Within HSE, Ge on Ga's site next to a vacancy of Ga in wurtzite GaN in P63mc (in its lowest form at each charge) (remark: its two charges lie on unlike sites or axes; not checked against measurements) is found to have a (-/0) thermodynamic transition level above the valence band edge of 1.51 eV, a pressure coefficient of the energy separation from the VBM up to the (0/-1) level of -1 meV/GPa and a pressure coefficient of the (0/-1) transition level relative to the conduction band, as depth below the CBM of 39 meV/GPa. Within transition-state theory on r2SCAN+rVV10, the reaction [C5H4N]* + MoO2Cl2 → Cl* + [C5H4N]MoO2Cl* at a full inhibitor layer of pyridine (bound by pyridine → C5H4N* + ½ H2; 4.5 per nm²) on bare TiN(100) slab (supercell area 1.78 nm², p_gas = 10 Pa) (remark: not checked against measurements; from a constrained structure, not a true saddle; the adsorbed precursor is ionized, so this holds only at about one per cell; the product can fall back, so it assumes a further step that takes 1 s; the top may be a constrained point on the way into the layer; with estimated vibrations) is found to have a common logarithm of the net per-site reaction rate in s⁻¹ at 250 °C, competition from other reactions ignored of -18.0, a common logarithm of the net per-site reaction rate in s⁻¹ at 400 °C, competition from other reactions ignored of -17.1 and a common logarithm of the net per-site reaction rate in s⁻¹ at 550 °C, competition from other reactions ignored of -16.6. The point defect N_As in ordered In0.75Al0.25As in P-43m (ordered alloy) was studied in HSE, where its shortest N–Al bond length, q = 0 equals 1.93 Å and its N off-site displacement, q = 0 equals 0.06 Å. fragmentation of a free CI molecule into atomic carbon and the I⁻ anion upon electron capture was studied in ωB97M-V//ωB97X-D3(BJ) (remark: not checked against measurements), where its 0 K thermochemical limit for the reaction equals -0.37 eV. Within r2SCAN+rVV10, the reaction O-SiMe3* + SiH(NMe2)3 → O-SiH(NMe2)2* + SiMe3(NMe2) (inhibitor's displacement; following O-H* + SiMe3(NMe2) → O-SiMe3* + HNMe2; the grafted Si is bonded to one O of the surface) on α-cristobalite SiO2(101) surface with a single-silanol density of 4.9 nm⁻² (1.63 nm² supercell) (remark: not checked against measurements; a higher saddle may lie on the way) is found to have a forward reaction barrier from the adsorbed state of 2.49 eV, a transition-state energy relative to the separated reactants of 1.44 eV, a reverse barrier from the adsorbed products of 1.98 eV and an overall kinetic barrier for reaction and desorption (largest cumulative climb between any state and a later one) of 2.49 eV. Within r²SCAN, the substitutionally Ge-doped Σ5 (210)[001] symmetric tilt GB in fcc Cu (Ge boundary coverage Γ = 1/(0.14 nm²), extension normal to the boundary at 0 K with the in-plane lattice clamped, bicrystal with 30 sites, least width 3.6 Å and 12 Å between adjacent boundaries, its length with clean boundaries defining zero strain) is found to have a distance between the Cu-Cu neighbours that the load stretches most (at the highest stress) of 3.97 Å, a radius of the largest void, to the nearest nucleus (at the highest stress) of 2.2 Å and a largest lateral slip between neighbouring atoms (at the highest stress) of 0.6 Å. vacancy-compensated Sr-doped Pca2₁ HfO2, Sr on 3.12% of cation sites and vacancies on 1.56% of O sites (biaxially strained (-3%) (001) film, single Hf31SrO63 SQS, coherent polarization reversal by exchange of the polar and nonpolar spacer layers) was studied in r2SCAN+rVV10 (remark: not checked against measurements), where its polarization switching barrier equals 93.1 meV per formula unit, its energy of the polarization-reversed state with respect to the starting state, for a fixed dopant arrangement equals 32.7 meV per formula unit and its spontaneous polarisation along c, taken as half the switched charge equals 58.7 μC cm⁻². the gas-phase dissociation Se(iPr)Cl⁺ → SeCl + iPr⁺ was studied in ωB97M-V//ωB97X-D3(BJ) (remark: not checked against measurements), where its dissociation energy at 0 K equals 1.26 eV. Within r2SCAN+rVV10, the reaction GaCl3 → Ga* + Cl* + Cl* + Cl* (in which further bonds part too) on clean molybdenum (110) surface (surface cell area 1.12 nm²) (remark: not checked against measurements; other bonds change too) is found to have a reaction energy with the products still adsorbed and the surface annealed, referenced to the separated reactants of -5.30 eV. Au interstitial in a-W2N (relaxation started from the biggest holes in the network, averaged over sites) was studied in PBEsol on r2SCAN geometries (remark: not checked against measurements; a learned potential made the glass; the glass settled further at some sites), where its solution energy referenced to bulk Au equals 0.13 eV. the surface reaction CCN_ads → CN_ads + C_ads at the Si-terminated (110) surface of Mo3Si was studied in RPBE//rev-vdW-DF2, where its E_TS − E_IS, with the adsorbed reactant as initial state equals 1.51 eV. Within r2SCAN+rVV10, a slab model of the monoclinic HfO2 (011) surface (P21/c, free-standing, 8 cation layers) (HCl uptake: 1 per 37 Å² per face) (remark: not checked against measurements) is found to have an effective coordination number (ECN) in cation layer 1 from the surface, top and bottom averaged of 5.9, an effective coordination number (ECN) in cation layer 2 from the surface, top and bottom averaged of 6.7, an effective coordination number (ECN) in cation layer 3 from the surface, top and bottom averaged of 6.8 and an effective coordination number (ECN) in cation layer 4 from the surface, top and bottom averaged of 6.7. Within DFT-LDA, a 5-layer WSe2 slab with the stacking sequence AbA-BcB-AbA-CaC-AbA (stacking listed bottom to top, anions in uppercase) (remark: not checked against measurements) is found to have a calculated bandgap of 0.96 eV. Within HSE06 on r2SCAN geometries, an In atom (with a share of the trapped electrons; neighbours O at 2.16, 2.18, 2.18 and 2.34 Å; nearest metal Zn at 2.57 Å; 2.91 Å from the defect) at interstitial H (charge -1; as a hydroxyl; nearest metals Ga at 2.4 Å, Zn at 2.5 Å, Ga at 2.7 Å, In at 2.9 Å and Zn at 3.0 Å) in InGaZnO4 in a low-density amorphous state at 5.53 g/cm³ (remark: such values missed their lab check, which had only other elements; a learned potential made the glass; metals trap two of the electrons, and in HSE06 such forms are almost never as stable as charge +1; includes a lasting rearrangement of the glass) is found to have a nuclear quadrupole interaction constant C_Q(¹¹⁵In) of -369 MHz and an electric-field-gradient (EFG) asymmetry η of 0.27. the reaction HCHO* → HCO* + H* on Ir(111) precovered with 1.9 (MeCp) per nm² (1.61 nm² cell) was studied in optB88-vdW//rev-vdW-DF2 (remark: not checked against measurements), where its ΔE_r (each adsorbed species calculated separately) equals -0.53 eV. Within GGA-PBEsol, the point defect O_i in β-silicon nitride (lowest-energy state along the hop path) (remark: a rival form or path lies close; not checked against measurements) is found to have a relaxation volume for q = -2, E_F at the VBM of 3.2 Å3 and a trace of the relaxation volume tensor for q = -2, E_F at the CBM of -1.0 Å3. Within DFT-LDA, a TiO2/HfO2 superlattice (rutile phase, (001) stacking) (5/1 cation-layer stacking, stress-free C2/m structure, ideal rutile axes, a ≤ b, monodomain, clamped-cell response at 0 K) (remark: the same calculation in r2SCAN+rVV10 missed its lab check; the rutile cell can't hold a distortion that may lower it; undoped rutile TiO2 comes out much too soft) is found to have a mean static dielectric constant ε_0 of 321, a total (electronic + ionic) out-of-plane dielectric constant of 337, a static relative permittivity along the a axis of 313, a static ε_r along b of 313 and a static relative permittivity along the c axis of 337. Within r2SCAN+rVV10 on rescaled rev-vdW-DF2 geometries, one Pt atom replacing one Si atom 3.0 Å under the Si-terminated (111) face of NiSi2 (remark: the same calculation in rev-vdW-DF2 missed its lab check on pure metals) is found to have a Pt-for-Si substitution energy vs. solid platinum and silicon of -0.35 eV and an E_segr from a like site at 4.6 Å depth to this site (negative if exothermic) of 0.20 eV. the reaction CH2N* → HCN* + H* on Si-terminated IrSi(011) (axes b < a < c) was studied in rev-vdW-DF2 (remark: this method missed its lab check), where its E_TS − E_IS, with the adsorbed reactant as initial state equals 1.07 eV. Within B3LYP-D4/C-PCM, the third transition state in the aqueous cleavage of the Si-N bond of Si(OPO(OH)2)(OH)2-NHSiH3 (a cluster model of nitride in phosphoric acid) by acid hydrolysis with H3O⁺ (3 further explicit waters, etchant at 1 mol/L, associative path; at this point: Si-N breaks) is found to have a distance between the central Si and the leaving N of 2.565 Å and a magnitude of the imaginary wavenumber of 107 cm^-1. the gas-phase dissociation GaO(OH) → GaO + OH was studied in r2SCAN-D4//ωB97X-D3(BJ) (remark: not checked against measurements), where its BDE(0 K) equals 3.64 eV. gaseous CuH(dmap)⁺ (singlet, rearranged, cation of: (1-dimethylamino-2-propoxo)hydridocopper) was studied in ωB97X-D3(BJ), where its Hirshfeld charge on Cu equals 0.51 e. Within B3LYP-D4/C-PCM, the first intermediate in the aqueous cleavage of the Si-N bond of Si(NH2)F2-NHSiH3 (a cluster model of silicon nitride) by water (3 further explicit waters, in pure water, associative path; at this point: adduct) is found to have a distance between the central Si and the leaving N of 1.722 Å, a new Si–O bond length of 1.922 Å and a ∠(new bond, bond to LG) of 91 degrees. Within harmonic transition-state theory on rev-vdW-DF2, the reaction NH* + O* → OH* + N* on Si-terminated CoSi2(111) (remark: this method missed its lab check on barriers; the surface itself rearranges) is found to have a log10 of the reverse rate constant in s⁻¹ at 300 °C, per site at unit coverages of 10.8. The reaction Ru(C6H6)(chd) → Ru(chd)* + C6H6* (Ru(C6H6)(chd) = (benzene)(1,3-cyclohexadiene)ruthenium) at a full inhibitor layer of acetic acid (bound by AcOH → C2H3O2* + ½ H2; 7.6 per nm²), less one molecule per cell, on clean ruthenium (0001) surface (supercell area 1.57 nm², p_gas = 10 Pa) was studied in transition-state theory on rev-vdW-DF2//r2SCAN+rVV10 (remark: not checked against measurements; a structure isn't fully relaxed; a surface atom is drawn up, over an unknown barrier; from a constrained structure, not a true saddle; its electronic state is in doubt; the final products' energy is unknown; with estimated vibrations), where its common logarithm of the net per-site reaction rate in s⁻¹ at 150 °C, competition from other reactions ignored equals -81.1, its common logarithm of the net per-site reaction rate in s⁻¹ at 250 °C, competition from other reactions ignored equals -66.0 and its common logarithm of the net per-site reaction rate in s⁻¹ at 350 °C, competition from other reactions ignored equals -55.8. the removal of one iodine atom from an isolated CFBrI2 molecule to leave CFBrI was studied in B2GP-PLYP-D3(BJ)//ωB97X-D3(BJ) (remark: not checked against measurements), where its BDE(0 K) equals 1.84 eV. A Ga atom (bonded to 4 N at 1.94 to 1.96 Å; 6.3 Å into the GaN from the interface) in a stack of GaN(1-100)–Si3N4 interface structure was studied in HSE06 ΔSCF (remark: atoms' shifts narrowly missed their lab check; one small model of the interface), where its Ga 2p binding energy shift relative to the average inside the GaN layer equals -0.01 eV. the second transition state in the aqueous cleavage of the Si-O bond of Si(OCH3)2(CH2OC(O)(C(CH3)(=CH2)))-OCH3 by acid hydrolysis with H3O⁺ (3 further explicit waters, etchant at 1 mol/L, associative path; at this point: Si-O breaks and H transfer) was studied in ωB97M-V/SMD//B3LYP-D4, where its Si(central)–O(leaving) Wiberg index equals 0.19, its IAO atomic charge at the Si centre equals 1.77 e and its IAO-derived partial atomic charge on the O being displaced equals -0.57 e. the post-reactive complex for NbCl5 + AlI3 → NbCl4I + AlClI2 (ligand exchange, gas phase) (multiplicity: singlet) was studied in PW6B95-D3(BJ)//ωB97X-D3(BJ) (remark: not checked against measurements), where its H(298 K) − ΣH(free reactants, 298 K) equals -103.7 kJ mol⁻¹. F⁻ production by DEA to gas-phase CFI2 with CI2 as the neutral fragment was studied in CCSD(T)//ωB97X-D3(BJ) (remark: not checked against measurements), where its 0 K thermochemical limit for the reaction equals 0.83 eV. Within r2SCAN-D4//ωB97X-D3(BJ), the gas-phase dissociative electron attachment e⁻ + Sn(CH2tBu)Cl3 → Sn(CH2tBu)Cl2⁻ + Cl (remark: not checked against measurements) is found to have a 0 K thermochemical limit for the reaction of 0.72 eV. Within HSE, the point defect As_i in silicon carbodiimide nitride in Aea2 (remark: a lower state may be missing; the host's gap may be too narrow; this method missed its lab check) is found to have a (-/0) thermodynamic transition level above the valence band edge of 2.95 eV and a (-/0) thermodynamic transition level below the conduction band edge of 2.86 eV.